First-principles data

Ga6As4PSb [P1] was studied in DFT (PBEsol), where its energy of mixing from Ga6P5Sb and Ga6As5Sb in the Cm structure equals 7.644 meV/atom.

Within DFT-LDA, Ga6As3P2Sb [Cm] (remark: doubtful: it includes the strain energy of another functional's geometry) is found to have an energy of mixing from Ga6P5Sb and Ga6As5Sb in the Cm structure of 17.46 meV/atom.